{"formula": "KCuUTe3", "sg": "Cmcm", "xc": "r2SCAN+rVV10", "absolute value of eQV_zz/h at the copper nucleus [MHz]": 2.20, "Cu NQR frequency ν_NQR (highest line) [MHz]": 1.11}
{"formula": "BaNiSb", "sg": "P213", "xc": "r2SCAN+rVV10", "g(EF) [per eV per atom]": 0.47}
{"formula": "trigonal Ac₃CoMn₂O₉", "sg": "P3̄m1", "xc": "r2SCAN+U", "total DOS at the Fermi energy calculated with SOC [per eV per atom]": 0.10}
{"formula": "orthorhombic CoNi", "sg": "Pmmn", "xc": "r2SCAN", "d ln μ/d ln V of the magnetic moment μ": 0.57, "bulk modulus of elasticity [GPa]": 223}
{"formula": "monoclinic B₃AsO₆", "sg": "C2/c", "xc": "HSE06", "computed direct band gap [eV]": 6.01, "computed fundamental gap including spin–orbit effects [eV]": 5.70}
{"formula": "tetragonal YPd₁₄Bi", "sg": "P4/mmm", "xc": "r2SCAN", "mean interband ε″ (800–2500 nm)": 54}
{"formula": "trigonal Ni₄Pd₂O₉", "sg": "P3̄c1", "xc": "r2SCAN+U", "average volume per atom [A^3/atom]": 9.9}
{"formula": "monoclinic Ba₂Sr₂PdAu₂", "sg": "C2/m", "xc": "r2SCAN", "g(EF) [per eV per atom]": 0.60}
{"formula": "hexagonal Mg₃RuIr₂Sn₃", "sg": "P6̄2m", "xc": "r2SCAN", "g(EF) [per eV per atom]": 0.48}
{"formula": "monoclinic Li(NH₃)B₃H₈", "sg": "Cc", "xc": "r2SCAN+rVV10", "elastic tensor component C44 [GPa]": 5.5, "elastic tensor component C55 [GPa]": 4.2, "elastic tensor component C66 [GPa]": 3.1, "elastic tensor component C15 [GPa]": 0.8, "elastic tensor component C25 [GPa]": 0.0, "elastic tensor component C35 [GPa]": -2.1}
{"formula": "tetragonal Ba₂ZrMoO₆", "sg": "I4/mmm", "xc": "r2SCAN+U shifted to the HSE06 gap", "computed absorption onset energy minus bandgap [eV]": 2.14, "photon energy at which the direct absorption coefficient reaches 10 μm⁻¹ [eV]": 3.27, "linear absorption coefficient (direct transitions, 589 nm) [per μm]": 0.10, "ideal PCE at 0.5 μm absorber thickness (direct transitions only) [%]": 1.9}
{"formula": "orthorhombic NpPt", "sg": "Cmcm", "xc": "r2SCAN", "incompressibility [GPa]": 105}
{"formula": "tetragonal Te₃Se", "sg": "P4/mmm", "xc": "HSE06", "computed Eg [eV]": 0.00}
{"formula": "tetragonal Ir₂AgB₂", "sg": "I4/mmm", "xc": "r2SCAN", "mean interband ε″ (800–2500 nm)": 18}
{"formula": "monoclinic Cs₂Au₂Cd₃", "sg": "C2/m", "xc": "r2SCAN", "CIELAB lightness L*": 79, "CIELAB a*": 3, "yellowness (b*)": 0.00, "C* value in CIELAB color space": 3}
{"formula": "Sc2Ni3Ga", "sg": "P63/mmc", "xc": "r2SCAN", "Vzz(Sc) [×10²¹ V/m²]": -0.09, "asymmetry parameter of the electric field gradient at Sc": 0.00, "absolute value of eQV_zz/h at the scandium nucleus [MHz]": 0.477, "Sc NQR frequency ν_NQR (highest line) [MHz]": 0.102, "Vzz(Ni) [×10²¹ V/m²]": -2.11, "asymmetry parameter of the electric field gradient at Ni": 0.48}
{"formula": "hexagonal CaIr₃Ga₂", "sg": "P6/mmm", "xc": "r2SCAN", "absolute value of eQV_zz/h at the gallium nucleus [MHz]": 40.3, "Ga NQR frequency ν_NQR (highest line) [MHz]": 20.2}
{"formula": "monoclinic C₃HI₂NS", "sg": "P2₁/c", "xc": "r2SCAN+rVV10", "electron effective mass along the b axis [m₀]": 1.5, "conduction-band effective mass along the [101̄] axis [m₀]": 2.3, "electron m* at 6° relative to [101] [m₀]": 6.0}
{"formula": "monoclinic Mn₃O₂F₄", "sg": "C2/m", "xc": "r2SCAN+U", "formation enthalpy [eV atom⁻¹]": -2.54}
{"formula": "orthorhombic EuRhIn₂", "sg": "Cmcm", "xc": "r2SCAN", "minimum Rh–In interatomic distance [Å]": 2.79, "minimum Eu–Rh interatomic distance [Å]": 2.89}
{"formula": "tetragonal Ca₂VPt₄Ge₃", "sg": "P4̄m2", "xc": "r2SCAN", "average volume per atom [A^3/atom]": 18.4}
{"formula": "Cs4I3Br", "sg": "Cmmm", "xc": "r2SCAN+rVV10", "valence-band separation Ev1 − Ev2 [eV]": 0.00}
{"formula": "monoclinic OsO₄", "sg": "C2/c", "xc": "r2SCAN+rVV10 shifted to the HSE06 gap", "refractive index along a* (λ = 589 nm)": 2.19, "RI at 589 nm (along b)": 2.20, "refractive index for 589 nm light polarised parallel to the c-axis": 2.20}
{"formula": "cubic KAg₃Mg₄F₁₂", "sg": "Im3̄", "xc": "r2SCAN", "average Bader volume per K atom [Å3]": 16.1, "average Bader volume per Ag atom [Å3]": 17.9, "average Bader volume per Mg atom [Å3]": 4.4, "average Bader volume per F atom [Å3]": 12.8}
{"formula": "tetragonal Ce₄PaO₁₀", "sg": "I4/mmm", "xc": "r2SCAN", "total DOS at the Fermi energy calculated with SOC [per eV per atom]": 0.80}
{"formula": "tetragonal BaAcMnO₄", "sg": "I4mm", "xc": "r2SCAN+U", "Vzz(Ba) [×10²¹ V/m²]": -2.32, "asymmetry parameter of the electric field gradient at Ba": 0.00, "absolute value of eQV_zz/h at the barium nucleus [MHz]": 13.2, "Ba NQR frequency ν_NQR (highest line) [MHz]": 6.62, "Vzz(Mn) [×10²¹ V/m²]": 0.62, "asymmetry parameter of the electric field gradient at Mn": 0.00}
{"formula": "tetragonal LaGa₂Al₂", "sg": "I4/mmm", "xc": "r2SCAN", "interband contribution to ε2 at 0.5 eV": 43, "interband contribution to ε2 at 0.75 eV": 34, "interband contribution to ε2 at 1 eV": 29, "interband contribution to ε2 at 1.25 eV": 41, "interband contribution to ε2 at 1.5 eV": 34, "interband contribution to ε2 at 2 eV": 24}
{"formula": "cubic NbMnRuIr", "sg": "F4̄3m", "xc": "r2SCAN", "reflectance at 450 nm [%]": 59, "reflectance at 550 nm [%]": 59, "reflectance at 633 nm [%]": 55, "reflectance at 650 nm [%]": 54}
{"formula": "tetragonal Ni₁₂Sn₃Te", "sg": "P4/mmm", "xc": "r2SCAN", "Vzz(Te) [×10²¹ V/m²]": 4.70, "asymmetry parameter of the electric field gradient at Te": 0.00}
{"formula": "tetragonal La₅CO₄", "sg": "I4/m", "xc": "r2SCAN", "absorption cross section per unit volume of a small sphere in water from 400 to 700 nm [μm²/μm³]": 34, "absorption cross section per unit volume of a small sphere in water from 700 to 1350 nm [μm²/μm³]": 20}
{"formula": "tetragonal Y₂Pd₈As", "sg": "P4/mmm", "xc": "r2SCAN", "CIELAB lightness L*": 78, "CIELAB a*": 2, "yellowness (b*)": 1, "C* value in CIELAB color space": 3}
{"formula": "YPdGa4", "sg": "Cmcm", "xc": "r2SCAN", "average Bader charge of Y [e]": 1.64, "average Bader charge of Pd [e]": -1.11, "average Bader charge of Ga [e]": -0.13}